F$_6$NbO$_2$W (space group Cm, No. 8) / r2SCAN+rVV10 / magnetic moment 0.00 μ_B/atom
HLaNiSi (space group P-6m2, No. 187) / r2SCAN meta-GGA / magnetic moment 0.00 μ_B/atom
N$_3$ThV (space group Ima2, No. 46) / r2SCAN meta-GGA / magnetic moment 0.00 μ_B/atom
Ca2InNbO6 (space group P21/c) / r2SCAN meta-GGA / magnetic moment 0.00 μ_B/atom
Cu$_3$SiSr (space group P4/nmm, No. 129) / r2SCAN meta-GGA / magnetic moment 0.00 μ_B/atom
GaLa$_3$N (space group Pm-3m, No. 221) / r2SCAN+rVV10 / magnetic moment 0.00 μ_B/atom
BiPtS (space group P2$_1$3, No. 198) / r2SCAN meta-GGA / magnetic moment 0.00 μ_B/atom
Ni$_3$P (trinickel phosphide) (space group Pnma, No. 62) / DFT (PBEsol) / magnetic moment 0.00 μ_B/atom
HgN$_5$Si$_2$Ti$_2$ (space group P-6m2, No. 187) / r2SCAN+rVV10 (remark: the magnetic order is undecided) / magnetic moment 0.03 μ_B/atom
InLi$_2$Y (space group Fm-3m, No. 225) / r2SCAN meta-GGA / magnetic moment 0.00 μ_B/atom
CCa$_2$NNi$_2$ (space group P4/mmm, No. 123) / r2SCAN+rVV10 / magnetic moment 0.00 μ_B/atom
Cl$_{12}$Cs$_4$Ge$_3$Mg (space group R3m, No. 160) / r2SCAN+rVV10 / magnetic moment 0.00 μ_B/atom
CsF$_5$Ga$_2$O (space group I4$_1$md, No. 109) / HSE06 hybrid DFT / magnetic moment 0.00 μ_B/atom
CsSbF$_6$ (cesium hexafluoroantimonate) (space group R-3, No. 148) / r2SCAN meta-GGA / magnetic moment 0.00 μ_B/atom
Co$_4$Ge$_3$LaP$_9$ (space group R3, No. 146) / r2SCAN meta-GGA / magnetic moment 0.00 μ_B/atom
Lu$_2$O$_4$Pt (space group Cmce, No. 64) / r2SCAN meta-GGA / magnetic moment 0.00 μ_B/atom
Ca4Ge3Si2O14 (space group P321) / r2SCAN meta-GGA / magnetic moment 0.00 μ_B/atom
RbAlF4 (space group Ima2) / r2SCAN meta-GGA / magnetic moment 0.00 μ_B/atom
cubic terbium dihydride / r2SCAN meta-GGA (remark: 4f moments left out) / magnetic moment 0.00 μ_B/atom
Co$_3$Pa$_3$Sb$_4$ (space group I-43d, No. 220) / r2SCAN meta-GGA / magnetic moment 0.00 μ_B/atom
AlLiP$_2$S$_6$ (space group Fdd2, No. 43) / r2SCAN meta-GGA / magnetic moment 0.00 μ_B/atom
C$_2$NbS$_4$Ta$_3$ (space group P3m1, No. 156) / optB86b-vdW / magnetic moment 0.00 μ_B/atom
Br$_6$CdMn$_2$ (space group P-31m, No. 162) / r2SCAN+U+rVV10 / magnetic moment 0.00 μ_B/atom
CaY$_3$ (space group Pm-3m, No. 221) / r2SCAN+rVV10 (remark: the magnetic order is undecided) / magnetic moment 0.00 μ_B/atom
ε-iron oxyhydroxide (space group Pmn2$_1$, No. 31) / r2SCAN+U / magnetic moment 0.00 μ_B/atom
CdInPt$_4$Si (space group P4/mmm, No. 123) / DFT (PBEsol) / magnetic moment 0.00 μ_B/atom
As$_2$BaIrRh (space group I-4m2, No. 119) / r2SCAN meta-GGA / magnetic moment 0.00 μ_B/atom
CuP$_3$Si$_4$ (space group Pmm2, No. 25) / r2SCAN meta-GGA / magnetic moment 0.00 μ_B/atom
BaBi$_3$ (space group Pm-3m, No. 221) / r2SCAN meta-GGA / magnetic moment 0.00 μ_B/atom
Ni$_2$Si$_2$Sr (space group I4/mmm, No. 139) / DFT (PBE) / magnetic moment 0.00 μ_B/atom
PdPrZn$_4$ (space group P-6m2, No. 187) / r2SCAN meta-GGA (remark: 4f moments left out) / magnetic moment 0.00 μ_B/atom
BeCuLi (space group Imma, No. 74) / r2SCAN meta-GGA / magnetic moment 0.00 μ_B/atom